DFT results

When NaAg₄Br₅ (I4/mmm) is calculated with r²SCAN (remark: without LO-TO splitting), the highest-frequency Γ mode without LO–TO splitting is 168 1/cm.

When ZrGe (Pnma) is calculated with HSE (remark: without LO-TO splitting), the highest-frequency Γ mode without LO–TO splitting is 266 1/cm.

When K₂MgGeTe₄ (I-42m) is calculated with PET-OMAD-S (machine-learned potential) (remark: without LO-TO splitting), the highest-frequency Γ mode without LO–TO splitting is 261 1/cm.

We ran HISS on LaNiPdAs2 (I-4m2) (remark: without LO-TO splitting) and found that its highest-frequency Γ mode without LO–TO splitting is 238 1/cm.